Computed values

| Formula | Symmetry | Case | Functional | Remark | Initial-state Hf 4f BE shift vs. the perfect crystal (avg. of 2 atoms, 2.0 Å from defect center) [eV] | Initial-state Hf 4f core-level shift ΔEB with respect to the perfect crystal for the atom at 2.7 Å from the defect centre [eV] | Initial-state Hf 4f BE shift vs. pristine bulk (one atom at 3.1 Å from the defect center, lower-valued of 2 distinct environments there) [eV] | Initial-state Hf 4f core-level shift (CLS, binding-energy scale) from pristine bulk for one atom in the shell 3.1 Å from the defect center, higher in value of the shell's 2 site classes [eV] |
|---|---|---|---|---|---|---|---|---|
| monoclinic HfO₂ | P2₁/c | carbon-carbon pair (C_O–C_O), charge state 0, at two O sites coordinated by 4 Hf at 2.14–2.25 Å and 3 Hf at 2.04–2.14 Å, respectively | r2SCAN meta-GGA | such values missed their lab check, which had only other elements; the frozen core may make Hf's shifts 10 to 20% too large | -1.00 | 0.18 | 0.22 | 0.36 |